{"formula": "amorphous phase of InGaZnO₄ (3 K/ps quench)", "case": "O atom (bonded to 2 In and 1 Ga; to 2 In, 1 Ga and 1 Zn without the defect; 2.42 Å from the defect) at an O vacancy holding one H (charge -1; as H on metal; the missing O was bonded to 3 In; nearest metals In at 1.6 Å, In at 2.1 Å, In at 2.2 Å, Ga at 2.9 Å and Ga at 3.5 Å)", "xc": "DFT (r2SCAN)", "remark": "not checked against measurements; a learned potential made the glass; metals trap two of the electrons, and in HSE06 such forms are almost never as stable as charge +1; without the cell's charged background, about 0.2 eV higher per unit of positive charge; with the core hole its sign may differ", "initial-state O 1s binding-energy shift (relative to its element's mean in the defect-free film) [eV]": -0.27, "initial-state O 1s binding-energy shift (relative to the same atom without the defect) [eV]": -0.17}
{"formula": "amorphous In-Ga oxide (In:Ga = 1:2)", "case": "O atom (bonded to 2 In and 1 Ga; 3.87 Å from the defect) at an O vacancy holding one H (charge -1; as H on metal; the missing O was bonded to 2 In and 2 Ga; nearest metals Ga at 1.9 Å, Ga at 2.4 Å, In at 2.5 Å, In at 2.6 Å and In at 2.7 Å)", "xc": "DFT (r2SCAN)", "remark": "not checked against measurements; a learned potential made the glass; metals trap two of the electrons, and in HSE06 such forms are almost never as stable as charge +1; without the cell's charged background, about 0.2 eV higher per unit of positive charge; with the core hole its sign may differ", "initial-state O 1s binding-energy shift (relative to its element's mean in the defect-free film) [eV]": -0.12, "initial-state O 1s binding-energy shift (relative to the same atom without the defect) [eV]": -0.05}
{"formula": "a-In-Zn-O (cation ratio In:Zn = 1:3)", "case": "O atom (bonded to 2 In and 2 Zn; 3.22 Å from the defect) at an O vacancy holding one H (charge +1; as H on metal; the missing O was bonded to 1 In and 3 Zn; nearest metals Zn at 1.9 Å, In at 2.1 Å, Zn at 2.3 Å, Zn at 2.8 Å and Zn at 3.2 Å)", "xc": "DFT (r2SCAN)", "remark": "not checked against measurements; a learned potential made the glass; without the cell's charged background, about 0.2 eV higher per unit of positive charge; with the core hole its sign may differ", "initial-state O 1s binding-energy shift (relative to its element's mean in the defect-free film) [eV]": 0.27, "initial-state O 1s binding-energy shift (relative to the same atom without the defect) [eV]": 0.28}
{"formula": "amorphous Ga2O3", "case": "O atom (bonded to 4 Ga; 3.16 Å from the defect) at an O vacancy holding one H (charge -1; as H on metal; the missing O was bonded to 3 Ga; nearest metals Ga at 1.7 Å, Ga at 1.9 Å, Ga at 2.3 Å, Ga at 3.4 Å and Ga at 3.6 Å)", "xc": "DFT (r2SCAN)", "remark": "not checked against measurements; a learned potential made the glass; metals trap two of the electrons, and in HSE06 such forms are almost never as stable as charge +1; without the cell's charged background, about 0.2 eV higher per unit of positive charge; with the core hole its sign may differ", "initial-state O 1s binding-energy shift (relative to its element's mean in the defect-free film) [eV]": -0.02, "initial-state O 1s binding-energy shift (relative to the same atom without the defect) [eV]": -0.32}